DFT results

PBE-1/2 on Cu 3d and S 3p run on CuBS2 in I-42d, shells: Cu 3d S 3p finished: direct–fundamental gap difference from DFT-1/2 (PBE, self-energy correction on Cu 3d and S 3p) = 0.02 eV